HfPtSi (F-43m) | DFT (r2SCAN) | crystal density 11.92 g/cm^3 | E<sub>hull</sub> (compound itself excluded from the hull) 54 meV/atom | cohesive energy of the solid 6.68 eV atom⁻¹
Ag<sub>3</sub>V<sub>4</sub>O<sub>12</sub> (P2/c, no. 13) | DFT (r2SCAN) | crystal density 4.34 g/cm^3 | E<sub>hull</sub> (compound itself excluded from the hull) 29 meV/atom | cohesive energy of the solid 5.13 eV atom⁻¹
YPdAg<sub>2</sub> (Pmmn, no. 59) | DFT (r2SCAN) | crystal density 8.98 g/cm^3 | E<sub>hull</sub> (compound itself excluded from the hull) 1 meV/atom | cohesive energy of the solid 3.98 eV atom⁻¹ | electronic density of states at the Fermi level N(E<sub>F</sub>) 0.34 per eV per atom
NiWO<sub>4</sub> (P2<sub>1</sub>/c, no. 14) | r2SCAN+U+rVV10 | crystal density 7.84 g/cm^3 | E<sub>hull</sub> (compound itself excluded from the hull) 90 meV/atom
stannite-type Cu2HgSnTe4 | DFT (r2SCAN) | crystal density 6.56 g/cm^3 | E<sub>hull</sub> (compound itself excluded from the hull) 0 meV/atom | cohesive energy of the solid 2.76 eV atom⁻¹ | electronic density of states at the Fermi level N(E<sub>F</sub>) 0.03 per eV per atom; vs experimental value: density 6.76 g/cm³ (stannite, 300 K, X-ray)
Ho4Ge5Si2 (P2/m) | DFT (r2SCAN) | crystal density 7.98 g/cm^3 | E<sub>hull</sub> (compound itself excluded from the hull) 28 meV/atom | electronic density of states at the Fermi level N(E<sub>F</sub>) 0.27 per eV per atom
Ga<sub>7</sub>OsTa<sub>8</sub>F<sub>48</sub> (P1, no. 1) | DFT (r2SCAN) | crystal density 4.61 g/cm^3 | E<sub>hull</sub> (compound itself excluded from the hull) 135 meV/atom | cohesive energy of the solid 5.06 eV atom⁻¹
6R-CaSi<sub>2</sub> | r2SCAN+rVV10 | crystal density 2.46 g/cm^3 | E<sub>hull</sub> (compound itself excluded from the hull) -16 meV/atom | cohesive energy of the solid 4.39 eV atom⁻¹ | electronic density of states at the Fermi level N(E<sub>F</sub>) 0.15 per eV per atom; vs experimental value: density 2.5 g/cm³ (C12)
BaGa2GeS6 (P3) | DFT (r2SCAN) | crystal density 3.79 g/cm^3 | E<sub>hull</sub> (compound itself excluded from the hull) 18 meV/atom | cohesive energy of the solid 4.01 eV atom⁻¹; vs experimental value: BaGa2GeS6 (trigonal, R3): density 3.902 g/cm³ (calculated from lattice parameters, X-ray)
Sm<sub>2</sub>Te<sub>3</sub> (Pnma, no. 62) | r2SCAN+rVV10 | crystal density 7.23 g/cm^3 | E<sub>hull</sub> (compound itself excluded from the hull) -67 meV/atom; vs experimental value: density 7.31 g/cm³ (orthorhombic)
Sr2Al3Ge (Cm) | DFT (r2SCAN) | crystal density 3.62 g/cm^3 | cohesive energy of the solid 3.39 eV atom⁻¹ | electronic density of states at the Fermi level N(E<sub>F</sub>) 0.446 per eV per atom
Y<sub>3</sub>CuO (Cmcm, no. 63) | DFT (r2SCAN) | crystal density 5.64 g/cm^3 | E<sub>hull</sub> (compound itself excluded from the hull) 40 meV/atom | cohesive energy of the solid 5.17 eV atom⁻¹ | electronic density of states at the Fermi level N(E<sub>F</sub>) 0.68 per eV per atom
Li<sub>4</sub>Ir (P4/mcc, no. 124) | r2SCAN+rVV10 | crystal density 4.29 g/cm^3 | E<sub>hull</sub> (compound itself excluded from the hull) 99 meV/atom | cohesive energy of the solid 2.84 eV atom⁻¹ | electronic density of states at the Fermi level N(E<sub>F</sub>) 0.27 per eV per atom
AgCuHgGeTe4 (I-4) | DFT (r2SCAN) | crystal density 6.53 g/cm^3 | E<sub>hull</sub> (compound itself excluded from the hull) 2 meV/atom | cohesive energy of the solid 2.66 eV atom⁻¹
Ni<sub>7</sub>Rh<sub>3</sub> (C2/m, no. 12) | DFT (r2SCAN) | crystal density 10.19 g/cm^3 | E<sub>hull</sub> (compound itself excluded from the hull) 16 meV/atom | cohesive energy of the solid 4.88 eV atom⁻¹ | electronic density of states at the Fermi level N(E<sub>F</sub>) 1.08 per eV per atom
Rb<sub>2</sub>LiGaF<sub>6</sub> (Fm-3m, no. 225) | DFT (r2SCAN) | crystal density 4.43 g/cm^3 | E<sub>hull</sub> (compound itself excluded from the hull) 10 meV/atom | cohesive energy of the solid 4.21 eV atom⁻¹
HoIn<sub>15</sub>Sb<sub>16</sub> (Cm, no. 8), without spin polarization | r2SCAN+rVV10 | crystal density 5.73 g/cm^3
Ag2HgO2 (P43212) | DFT (r2SCAN) | crystal density 9.19 g/cm^3 | E<sub>hull</sub> (compound itself excluded from the hull) -19 meV/atom | cohesive energy of the solid 2.65 eV atom⁻¹
Ti<sub>2</sub>GaAl (P4/mmm, no. 123) | DFT (r2SCAN) | crystal density 5.09 g/cm^3 | E<sub>hull</sub> (compound itself excluded from the hull) 8 meV/atom | cohesive energy of the solid 4.44 eV atom⁻¹ | electronic density of states at the Fermi level N(E<sub>F</sub>) 0.69 per eV per atom
FeSi-type RhSn | DFT (r2SCAN) | crystal density 10.75 g/cm^3 | E<sub>hull</sub> (compound itself excluded from the hull) 27 meV/atom | cohesive energy of the solid 4.81 eV atom⁻¹ | electronic density of states at the Fermi level N(E<sub>F</sub>) 0.22 per eV per atom
Cu<sub>2</sub>CdGeTeSe<sub>3</sub> (Cm, no. 8) | DFT (r2SCAN) | crystal density 5.75 g/cm^3 | E<sub>hull</sub> (compound itself excluded from the hull) 17 meV/atom | cohesive energy of the solid 3.18 eV atom⁻¹
Ba24CrSi7O40 (I-4m2) | DFT (r2SCAN) | crystal density 5.76 g/cm^3 | E<sub>hull</sub> (compound itself excluded from the hull) 1 meV/atom | cohesive energy of the solid 5.87 eV atom⁻¹
TmRuSn<sub>2</sub> (Cmcm, no. 63) | DFT (r2SCAN) | crystal density 9.96 g/cm^3 | E<sub>hull</sub> (compound itself excluded from the hull) 1 meV/atom | electronic density of states at the Fermi level N(E<sub>F</sub>) 0.36 per eV per atom
RbSn<sub>3</sub>As<sub>3</sub> (Pnma, no. 62) | r2SCAN+rVV10 | crystal density 5.27 g/cm^3 | E<sub>hull</sub> (compound itself excluded from the hull) -47 meV/atom | cohesive energy of the solid 3.22 eV atom⁻¹
Sc2GaTe (P63/mmc) | r2SCAN+rVV10 | crystal density 5.07 g/cm^3 | E<sub>hull</sub> (compound itself excluded from the hull) 183 meV/atom | cohesive energy of the solid 4.35 eV atom⁻¹ | electronic density of states at the Fermi level N(E<sub>F</sub>) 0.52 per eV per atom
Hf3NiC (Cmcm) | DFT (r2SCAN) | crystal density 12.56 g/cm^3 | E<sub>hull</sub> (compound itself excluded from the hull) 10 meV/atom | cohesive energy of the solid 6.93 eV atom⁻¹ | electronic density of states at the Fermi level N(E<sub>F</sub>) 0.62 per eV per atom
CdGa4Sb4S (R3m) | r2SCAN+rVV10 | crystal density 5.44 g/cm^3 | E<sub>hull</sub> (compound itself excluded from the hull) 8 meV/atom | cohesive energy of the solid 3.09 eV atom⁻¹
FeNb4Se8 (P63/mmc) | DFT (r2SCAN) | crystal density 6.49 g/cm^3 | E<sub>hull</sub> (compound itself excluded from the hull) -10 meV/atom | cohesive energy of the solid 4.85 eV atom⁻¹ | electronic density of states at the Fermi level N(E<sub>F</sub>) 0.41 per eV per atom
Ga<sub>4</sub>Bi<sub>3</sub>As (P-43m, no. 215) | r2SCAN+rVV10 | crystal density 7.00 g/cm^3 | E<sub>hull</sub> (compound itself excluded from the hull) 47 meV/atom | cohesive energy of the solid 2.92 eV atom⁻¹ | electronic density of states at the Fermi level N(E<sub>F</sub>) 0.03 per eV per atom
Y<sub>2</sub>In (P6<sub>3</sub>/mmc, no. 194) | DFT (PBEsol) | crystal density 5.95 g/cm^3 | E<sub>hull</sub> (compound itself excluded from the hull) -5 meV/atom | electronic density of states at the Fermi level N(E<sub>F</sub>) 1.39 per eV per atom
CdC<sub>6</sub>O<sub>4</sub>N<sub>10</sub>H<sub>8</sub> (C2/c, no. 15) | r2SCAN+rVV10 | crystal density 2.23 g/cm^3 | E<sub>hull</sub> (compound itself excluded from the hull) 219 meV/atom | cohesive energy of the solid 4.62 eV atom⁻¹
orthorhombic SiAs<sub>2</sub> (Pbam, no. 55) | r2SCAN+D4 | crystal density 4.20 g/cm^3 | E<sub>hull</sub> (compound itself excluded from the hull) -30 meV/atom; vs experimental value: density 4.3 g/cm³